Simulation summary

Within r²SCAN on HSE06 geometries, Ag on Si's site in 3C-SiC in F-43m (3C polytype, charge -1, spin 1, about C3v symmetry, nucleus: Si with 4 C at 1.84 to 1.90 Å, 1.84 Å from the atom with the most spin, mean of 6 alike) (remark: the isotropic part lacks core polarization) is found to have an isotropic ²⁹Si hyperfine parameter A_iso of 7.61 MHz and an anisotropic ²⁹Si hyperfine constant b (A∥ = a + 2b) of -0.27 MHz.